{"compound": "LiIrSn4", "space_group": "I4/mcm", "system": "r2SCAN structure", "method": "r2SCAN", "ballistic conductance per area (across the (001) plane) [×10¹⁵ S/m²]": 0.269, "ballistic conductance per area (across the (100) plane) [×10¹⁵ S/m²]": 0.118, "ballistic conductance per area (across the (110) plane) [×10¹⁵ S/m²]": 0.124, "ballistic conductance per area (across the (101) plane) [×10¹⁵ S/m²]": 0.184, "ballistic conductance per area (across the (111) plane) [×10¹⁵ S/m²]": 0.166}
{"compound": "non-crystalline Si3N4 with 4.3 surface NH2 and 4.3 surface NH per square nanometer", "system": "reaction N-H* + HfCp(OMe)3 → N-Hf(C5H5)(OMe)2* + MeOH (HfCp(OMe)3 = (cyclopentadienyl)trimethoxohafnium) at a full inhibitor layer of acetylacetone (enol) (bound by Hacac + NH2* → C5H7O2* + NH3; 3.4 per nm²), at a gas pressure of 10 Pa, in a 1.16 nm² simulation cell", "method": "transition-state theory on optB88-vdW//r2SCAN+rVV10", "remark": "not checked against measurements; from a constrained structure, not a true saddle; its edge-sharing tetrahedra may be unusually reactive; one patch of a glass that a learned potential made; the slab has a lower form; with estimated vibrations", "log10 of the rate constant of the reaction from the adsorbed state in s⁻¹ (250 °C)": -35.3}
{"compound": "amorphous InGaZnO4 quenched at 3 K/ps", "system": "Zn atom (with a share of the trapped electrons; neighbours O at 1.95, 1.96 and 2.10 Å; nearest metal In at 2.49 Å; 3.08 Å from the defect) at interstitial H (charge -1; as a hydroxyl; nearest metals Ga at 2.3 Å, Zn at 2.5 Å, Zn at 2.6 Å, In at 3.0 Å and Zn at 3.1 Å)", "method": "LAK on r2SCAN geometries", "remark": "such values missed their lab check; a learned potential made the glass; it may ionize in a larger cell; metals trap two of the electrons, and in HSE06 such forms are almost never as stable as charge +1", "quadrupole coupling C_Q of ⁶⁷Zn [MHz]": 22.0, "field-gradient asymmetry η": 0.63}
{"compound": "bcc Fe", "space_group": "No. 229", "system": "Fe diffusion via vacancies, path: a nearest-neighbour hop", "method": "RPBE", "migration barrier [eV]": 0.65}
{"compound": "amorphous SiO2 with 4.1 Si-CH3 per nm²", "system": "C atom (in C2H6In; bonded to 3 H and In; one of 2 alike) of reacted InMe3 (split into C2H6In (on O) and CH3 (on Si)), coverage 0.69 per nm²", "method": "r2SCAN ΔSCF on r2SCAN+rVV10 geometries", "remark": "not checked against measurements; one small patch, and a learned potential made the glass; other products may be lower", "core-level C 1s binding-energy shift (relative to C bonded to 3 H and In in gaseous InMe3) [eV]": -0.13, "initial-state part of the C 1s shift (relative to C bonded to 3 H and In in gaseous InMe3) [eV]": 0.77, "final-state (screening) part of the C 1s shift (relative to C bonded to 3 H and In in gaseous InMe3) [eV]": -0.90}
{"compound": "pristine TiN(100)", "system": "reaction Ru(chd)(CO)3 → Ru(chd)(CO)2* + CO* (Ru(chd)(CO)3 = tricarbonyl(1,3-cyclohexadiene)ruthenium) at a full inhibitor layer of acetic acid (bound by AcOH → C2H3O2* + ½ H2; 5.6 per nm²), less one molecule per cell,, A = 1.78 nm² per cell", "method": "optB88-vdW//r2SCAN+rVV10", "remark": "not checked against measurements; its electronic state is in doubt", "reaction energy (from the separated reactants to the adsorbed products) [eV]": -0.43}
{"compound": "protolytic elimination of HF from WF6 + HCl to form WClF5 in the gas phase", "method": "ωB97X-D3(BJ)", "W-F distance (reacting bond in the first reactant) [Å]": 1.84, "W-F Mayer bond order (reacting bond in the first reactant)": 1.09, "Hirshfeld charge on the W in the first reactant [e]": 0.99, "H-Cl distance (reacting bond in the second reactant) [Å]": 1.28, "H-Cl Mayer bond order (reacting bond in the second reactant)": 0.99}
{"compound": "gas-phase dissociative ionization e⁻ + Zr(MeCp)(OMe) → Zr(OMe) + MeCp⁺ + 2 e⁻", "method": "B2GP-PLYP-D3(BJ)//ωB97X-D3(BJ)", "remark": "not checked against measurements; spin-contaminated; a ground state's spin is unsure", "thermochemical threshold energy at 0 K [eV]": 12.48}
{"compound": "SeBr3 + Br channel of gas-phase SeBr4 dissociation", "method": "r2SCAN-D4//ωB97X-D3(BJ)", "remark": "not checked against measurements", "bond dissociation energy at 0 K [eV]": 1.28}
{"compound": "the reaction WOCl4(g) + 4 SiH2Cl2(g) → WSi2(s) + SiCl4(g) + SiCl3OH(g) + H2(g) + 5 HCl(g)", "method": "ωB97M(2) with measured sublimation enthalpies and rev-vdW-DF2's formation energy of the solid", "remark": "the same calculation in ωB97M-V missed its lab check", "reaction enthalpy at 298 K [eV]": -0.58}
{"compound": "wurtzite Zn0.67Mg0.33O alloyed with Ca at 4.17% of the cation sites", "system": "zero external stress, random alloy modelled by one Zn30Mg16Ca2O48 SQS", "method": "r2SCAN+rVV10", "mean Bader charge of Zn [e]": 1.27, "mean Bader charge of Mg [e]": 1.73, "mean Bader charge of Ca [e]": 1.52, "mean Bader charge of O [e]": -1.44}
{"compound": "AlAs", "system": "point defect Na(Al), optimal growth conditions for doping, Na at -0.92 eV and Al at -1.14 eV on a chemical-potential scale where the pure elements are 0", "method": "r2SCAN with HSE06 band edges + a polaron self-interaction correction", "remark": "not checked against measurements", "formation energy with Fermi level at valence band top (charge -1) [eV]": 3.30, "formation energy with Fermi level in mid gap [eV]": 2.26}
{"compound": "CH2CHCCH adsorbed on Si-terminated PtSi(011) (axes b < a < c)", "method": "RPBE//rev-vdW-DF2", "remark": "the same calculation in rev-vdW-DF2 missed its lab check on binding energies", "harmonic free energy of adsorption at 10 Pa (200 °C) [eV]": -0.67, "harmonic free energy of adsorption at 10 Pa (300 °C) [eV]": -0.38, "harmonic free energy of adsorption at 10 Pa (400 °C) [eV]": -0.09}
{"compound": "the reaction NiCp2(g) + 2 SiH4(g) → NiSi2(s) + 1/2 CpH(g) + 15/4 C2H4(g)", "method": "rev-vdW-DF2", "remark": "this method missed its lab check, putting depositions too far uphill", "electronic reaction energy [eV]": -2.52, "reaction free energy with each gas at 1 bar (200 °C) [eV]": -3.09, "reaction free energy with each gas at 1 bar (300 °C) [eV]": -3.31, "reaction free energy with each gas at 1 bar (400 °C) [eV]": -3.51}
{"compound": "polar orthorhombic Pca2₁ Hf0.5Zr0.5O2 with Y on an Hf site paired with a vacant O site at the 180° domain wall on (010)", "system": "with the tetragonal pattern reversed and the polar layers in register, which is locally Pbca, cations ordered in planes that alternate along c, charge +1, defect at (0, 0, 0) and (0.25, -0.25, 0.25) of the non-polar parent's cell, 3-fold O site, one defect per 53 Å² of wall", "method": "r2SCAN+rVV10", "shortest bond of Y (at its best place at the wall) [Å]": 2.12, "Bader charge of Y (at its best place at the wall) [e]": 2.22, "shortest bond of Y (in its preferred domain) [Å]": 2.12, "Bader charge of Y (in its preferred domain) [e]": 2.22}
{"compound": "P21/c ZrO2 with 9.38% of the cations replaced by Mg, charge-balanced by O vacancies at 4.69% site concentration", "system": "zero external stress, random alloy modelled by one Zr29Mg3O61 SQS", "method": "HSE06", "remark": "not checked against measurements", "mean optical permittivity": 4.30}
{"compound": "Cl on O's site in amorphous In-Ga-Zn oxide (In:Ga:Zn = 4:2:3)", "system": "mean over sites", "method": "r2SCAN", "remark": "a learned potential made the glass; not checked against measurements", "reaction energy of filling the O vacancy (negative if favourable) (from ½Cl2, charge 0 when empty and +1 when filled, Fermi level at the conduction band minimum) [eV]": -2.00, "reaction energy of filling the O vacancy (negative if favourable) (from ½Cl2, charge +2 when empty and +1 when filled, Fermi level at the conduction band minimum) [eV]": -1.37}
{"compound": "electron-impact ion-pair formation from gas-phase RuF2(NH2) producing RuF2⁻ and NH2⁺", "method": "PBE0-D3(BJ)//ωB97X-D3(BJ)", "remark": "not checked against measurements; a ground state's spin is unsure", "thermochemical threshold energy at 0 K [eV]": 11.34}
{"compound": "amorphous mixed oxide of indium, gallium and zinc in the atomic proportions 2:1:2", "system": "O atom (bonded to 1 In and 2 Ga; 3.67 Å from the defect) at interstitial H (charge +1; as a hydroxyl; nearest metals In at 2.5 Å, Ga at 2.7 Å, In at 2.7 Å, In at 2.9 Å and Ga at 2.9 Å)", "method": "r2SCAN", "remark": "such values missed their lab check; a learned potential made the glass", "quadrupole coupling C_Q of ¹⁷O [MHz]": 4.44, "field-gradient asymmetry η": 0.64}
{"compound": "clean tungsten (110) surface", "system": "reaction Hf(NMe2)4 → C8H23HfN4* + H* (by C-H scission; Hf(NMe2)4 = tetrakis(dimethylamido)hafnium) at a full inhibitor layer of acetylacetone (enol) (bound by Hacac → C5H7O2* + ½ H2; 2.7 per nm²), less one molecule per cell,, at a gas pressure of 10 Pa, in a 1.48 nm² simulation cell", "method": "transition-state theory on rev-vdW-DF2//r2SCAN+rVV10", "remark": "not checked against measurements; with estimated vibrations", "Arrhenius activation energy of the reaction from the adsorbed state (250 °C) [eV]": 0.20, "log10 of the rate constant of the reaction from the adsorbed state in s⁻¹ (250 °C)": 6.6, "log10 of the reverse rate constant in s⁻¹ (250 °C)": 5.0, "log10 of the reaction probability per collision (250 °C)": -6.6}
{"compound": "amorphous Al2O3 with a surface OH density of 7.2 nm⁻²", "system": "surface Al atom (bonded to 5 O, and to N of the adsorbate; 1.8 Å below the adsorbate-free surface's top heavy atom) beside intact adsorbed SiH2(NMe2)2, surface concentration Γ = 0.90 nm⁻²", "method": "HSE06 ΔSCF on r2SCAN+rVV10 geometries", "remark": "its lab check passed, but had no case like this; one small patch, and a learned potential made the glass; the surface is metastable, as it has a lower form; its calibration, in a metal, may not carry over", "core-level Al 2p3/2 binding energy (from the vacuum level of the adsorbate-free surface, calibrated to one measured line) [eV]": 79.76}
{"compound": "clean Si0.75Ge0.25(001)-2×1", "system": "band of the wag of SiH2 bonded to Si (mixed with the wag of H bonded to two Si; one mode per cell) at the reacting site after the step Si2H6(g) → Si2H5* + H* (at the two atoms of one dimer (bare Si and bare Si)), in-plane cell area of 2.4 nm²", "method": "r2SCAN+rVV10", "remark": "not checked against measurements; this method's intensities are noisy on Si and Ge, and weak ones by twofold or more; the product may have lower forms", "infrared intensity (per cell, field normal to the surface) [km/mol]": 25}
{"compound": "first transition state in the aqueous cleavage of the Si-As bond of SiH2(OH)-AsH2 (a cluster model of arsenic-doped silicon) by OH⁻", "system": "3 further explicit waters, etchant at 1 mol/L, associative path; at this point: Si-O forms and H transfer", "method": "B3LYP-D4/C-PCM", "Si-As distance (bond to the leaving group) [Å]": 2.377, "magnitude of the imaginary frequency [cm-1]": 81, "Si-O distance (forming bond) [Å]": 2.681, "angle between the forming bond and the bond to the leaving group [degrees]": 78}
{"compound": "reaction H2O2 + GeH4 → H2O + GeH3(OH) in aqueous solution", "system": "pure water as a continuum only, non-dissociated solutes at 1 mol/L", "method": "LC-ωPBE-D3(BJ)/SMD//B3LYP-D4", "remark": "checked against only a few measurements", "Gibbs energy of reaction at 25 °C [kJ/mol]": -356.7}
{"compound": "initially bare monoclinic ZrO2(-111), after replacing 3.0 O per nm² by 2 Br each", "system": "1.33 nm² cell", "method": "HSE06//r2SCAN+rVV10", "shift of the vacuum level from the unmodified surface (against the potential deep in the slab) [eV]": 1.26}
{"compound": "helium–technetium neutral-atom pair in isolation", "system": "lowest electronic state found, relative to the separated-atom limit", "method": "scalar-relativistic ωB97M-V", "remark": "not checked against measurements", "interaction energy (1.3 Å apart) [eV]": 4.356, "interaction energy (1.4 Å apart) [eV]": 2.939, "interaction energy (1.5 Å apart) [eV]": 2.134, "interaction energy (1.6 Å apart) [eV]": 1.705, "interaction energy (1.8 Å apart) [eV]": 1.103, "interaction energy (2 Å apart) [eV]": 0.692}
{"compound": "Ir", "space_group": "No. 225", "system": "O bound to a monovacancy, O neighboring 3 Ir, incl. vacancy formation, μ_O from H2O with H2 as product", "method": "r2SCAN", "remark": "not checked against measurements", "solution energy (without zero-point energy) [eV]": 4.35, "solution energy (with zero-point energy) [eV]": 4.14}
{"compound": "OH-terminated amorphous HfO2 (6.7 OH nm⁻²)", "system": "1-hexene adsorbed, at a gas pressure of 10 Pa, in a 1.19 nm² simulation cell", "method": "transition-state theory on optB88-vdW//r2SCAN+rVV10", "remark": "not checked against measurements; one patch of a glass that a learned potential made", "log10 of the equilibrium fractional coverage by the intact molecule, ignoring reactions (250 °C)": -4.3}
{"compound": "amorphous mixed oxide of indium, gallium and zinc in the atomic proportions 3:1:1", "system": "O atom (bonded to 2 In and 2 Zn; 2.67 Å from the defect) at an O vacancy (charge 0; the missing O was bonded to 2 In and 1 Zn; nearest metals In at 1.7 Å, Zn at 1.8 Å, In at 1.9 Å, In at 3.3 Å and Zn at 3.3 Å)", "method": "r2SCAN", "remark": "not checked against measurements; a learned potential made the glass; it may ionize in a larger cell; includes a lasting rearrangement of the glass; with the core hole its sign may differ", "initial-state O 1s binding-energy shift (relative to its element's mean in the defect-free film) [eV]": 0.42, "initial-state O 1s binding-energy shift (relative to the same atom without the defect) [eV]": -0.12}
{"compound": "Σ19 (116)[1-10] symmetric tilt bicrystal of bcc Mo with W at the grain boundary", "system": "GB solute coverage = 1.63 atoms nm⁻²", "method": "PBEsol", "remark": "the same calculation in r2SCAN missed its lab check; the solute's site lies off the boundary plane", "segregation energy from its most stable site in bulk Mo (negative if bound) (most stable site) [eV]": 0.00}
{"compound": "the reaction BH2OC(CH3)(CHC(CH3)(O))* → BHOC(CH3)(CHC(CH3)(O))* + H* on Ru(10-11)", "method": "optB88-vdW//rev-vdW-DF2", "remark": "the same calculation in rev-vdW-DF2 missed its lab check; further bonds break past the saddle", "activation barrier from the adsorbed reactant [eV]": 0.01, "energy of the transition state relative to the gas-phase reactant [eV]": -2.74}
{"compound": "amorphous In-Ga-Zn oxide (In:Ga:Zn = 1:3:2)", "system": "O atom (bonded to 1 In, 1 Ga and 2 Zn; 2.69 Å from the defect) at an O vacancy (charge +2; the missing O was bonded to 1 In and 2 Ga; nearest metals Ga at 2.2 Å, In at 2.6 Å, Ga at 3.0 Å, Zn at 3.4 Å and In at 3.5 Å)", "method": "r2SCAN", "remark": "such values missed their lab check; a learned potential made the glass; includes a lasting rearrangement of the glass", "quadrupole coupling C_Q of ¹⁷O [MHz]": -3.16, "field-gradient asymmetry η": 0.58}